- CO/Ir(100), 1.19 nm² surface supercell: optB88-vdW//rev-vdW-DF2 (remark: a forced packing, past saturation) average binding energy per adsorbate at 15.1 per nm², with negative meaning bound -1.51 eV, average binding energy per adsorbate at 16.8 per nm², with negative meaning bound -1.18 eV